Computed values

Ni₃Rb₂S₄ (space group Fmmm), -2.25% [010] uniaxial strain by DFT-PBEsol (remark: doubtful) => hole eff. mass (directional harmonic avg.) 1.978 mₑ